{"formula": "aqueous [Ta(C4H5NO4)(OH)3]", "case": "distorted octahedral, singlet, ligand bound by 1 amine N and 2 carboxyl O; ligand, in any protonation state: iminodiacetate", "xc": "B3LYP-D4/C-PCM with no outer waters", "shortest bond length from Ta to the ligand's carboxyl O [Å]": 2.067, "longest bond length from Ta to the ligand's carboxyl O [Å]": 2.085, "bond length from Ta to the ligand's amine N [Å]": 2.346, "shortest bond length from Ta to hydroxide [Å]": 1.895, "longest bond length from Ta to hydroxide [Å]": 1.921}
{"formula": "aqueous [Ta(C7H3NO4)(OH)3(H2O)] complex", "case": "pentagonal bipyramidal, singlet, ligand bound by 2 carboxyl O and 1 ring N; ligand, in any protonation state: dipicolinate", "xc": "B3LYP-D4/C-PCM with no outer waters", "shortest bond length from Ta to the ligand's carboxyl O [Å]": 2.096, "longest bond length from Ta to the ligand's carboxyl O [Å]": 2.173, "bond length from Ta to the ligand's ring N [Å]": 2.265, "shortest bond length from Ta to hydroxide [Å]": 1.935, "longest bond length from Ta to hydroxide [Å]": 1.959, "bond length from Ta to water [Å]": 2.229}